Calculated properties

La3Si4Sn2 [C2/m] by DFT-r2SCAN -> mean distance from the Si site to its 3 nearest neighbours 2.528 Å
monoclinic Au2SiO3 [P21/m, no. 11] by rev-vdW-DF2 -> mean distance from the Si site to its 3 nearest neighbours 1.657 Å